Task: estimate the SCAN+rVV10 result for Pd5Ge in R32.
Answer: density of states within about 0.2 eV of the Fermi level 0.696 states/eV per atom

Task: estimate the optB86b-vdW result for PtTa in Cmcm (-1.5% (010) biaxial strain).
Answer: density of states within about 0.2 eV of the Fermi level 0.877 states/eV per atom and mean Fermi velocity 3.670 10⁵ m/s

When Cu3AsSe4 (I-42m) is measured, the shear modulus is 25.2 GPa (298 K, ultrasound) and the Young's modulus is 70 GPa (298 K).
Task: estimate the PBEsol result for Cu3AsSe4 in P-43m.
Answer: density of states within about 0.2 eV of the Fermi level 0.411 states/eV per atom, shear modulus (Hill average) 20.74 GPa, Young's modulus (Hill average) 56.82 GPa, elastic constant C11 91.62 GPa, elastic constant C12 63.46 GPa and elastic constant C44 26.88 GPa

Task: estimate the HSE06 result for ordered NbGa0.5Al1.5 in R-3m.
Answer: density of states within about 0.2 eV of the Fermi level 0.479 states/eV per atom